DFT results

With LDA, we obtain for a Cd-for-Al substitution in Al4CuPt (I422) (substituted fraction x = 1/16) a lattice parameter a of 6.080 Å, a c-axis length of 4.920 Å, an average bond length at the dopant site (15 nearest neighbors) of 3.001 Å and a change in cell volume per atom of 1.232 %.

With r2SCAN, we obtain for a Sb-for-Si substitution (next to 3 Ge, 2 Si and 5 Ti) in Ti4Ge3Si5 (C2) (doped with 20% antimony) a lattice parameter a of 4.975 Å, a unit-cell parameter b of 8.573 Å, a c-axis length of 8.744 Å, an average bond length at the dopant site (10 nearest neighbors) of 2.799 Å and a change in cell volume per atom of 6.000 %.

Calculations on a Sn-for-Cr substitution in corundum-type chromic oxide (substituted fraction x = 1/16) with r2SCAN yield a lattice parameter a of 5.001 Å, a c-axis length of 13.74 Å, an average bond length at the dopant site (6 nearest neighbors) of 2.064 Å and a change in cell volume per atom of 2.486 %.

With PBE+D3(BJ), we obtain for platinum ditelluride (PtTe2) (C2/m) a lattice parameter a of 7.016 Å, a unit-cell parameter b of 4.051 Å, a c-axis length of 5.087 Å, a theoretical density of 10.34 g/cm³, an average nearest-neighbour interatomic distance of 2.705 Å and an average distance between Pt and its 6 nearest neighbours of 2.705 Å. When PtTe2 (moncheite, P-3m1) is measured, the density is 10.16 g/cm³.

Calculations on a Ge-for-Si substitution in nickel disilicide (NiSi2) (Fm-3m) (substituted fraction x = 1/16) with r2SCAN yield a lattice parameter a of 5.406 Å, an average bond length at the dopant site (4 nearest neighbors) of 2.382 Å and a change in cell volume per atom of 1.005 %.

With LDA, we obtain for ZnMgSi2O6 (R3) a lattice parameter a of 4.719 Å and a c-axis length of 13.54 Å.

With PBEsol, we obtain for a Pt-for-Rh substitution in B2 RhAl (Pm-3m) (doped with 6.25% platinum) a lattice parameter a of 2.978 Å, an average bond length at the dopant site (8 nearest neighbors) of 2.610 Å and a change in cell volume per atom of 0.577 %.

With PBEsol, we obtain for a S-for-Se substitution (3-fold site) in InMo6Se8 Chevrel phase (substituted fraction x = 1/16) a lattice parameter a of 9.418 Å, a c-axis length of 11.82 Å, an average bond length at the dopant site (3 nearest neighbors) of 2.374 Å and a change in cell volume per atom of -0.798 %.

With PBE, we obtain for O substituting for N (site 4 of 4) in ScAl5N6 (R3) (1 in 12) a lattice parameter a of 5.567 Å, a c-axis length of 15.32 Å, an average bond length at the dopant site (4 nearest neighbors) of 2.040 Å and a change in cell volume per atom of 1.513 %.

Calculations on NbTaO5 (Pm) with PBEsol yield a lattice parameter a of 3.841 Å, a unit-cell parameter b of 3.855 Å, a c-axis length of 6.771 Å and a β (conventional cell) of 106.0 degrees.

Calculations on Ta substituting for Zr in rock-salt ZrC (Fm-3m) (12.5% Ta) with PBEsol yield a lattice parameter a of 4.639 Å, an average bond length at the dopant site (6 nearest neighbors) of 2.271 Å and a change in cell volume per atom of -2.097 %.

With PBEsol, we obtain for a Ge-for-Sn substitution in rutile stannic oxide (P4_2/mnm) (substituted fraction x = 1/8) a lattice parameter a of 4.735 Å, a c-axis length of 3.174 Å, an average bond length at the dopant site (6 nearest neighbors) of 1.942 Å and a change in cell volume per atom of -2.862 %.